- stepped silicon (001)-(2×1) surface, nonrebonded SB edge structure, all other surface sites capped by H, reaction Si3H8(g) → Si2H5* + SiH3* (dissociative adsorption) at two neighbouring atoms of a step's edge (bare Si and bare Si), 4.73 nm² surface cell: HSE06-D3(BJ)//r2SCAN+rVV10 (remark: not checked against measurements) binding energy before reaction (negative if bound) -0.76 eV, reaction energy ΔE, separated reactants → product -2.81 eV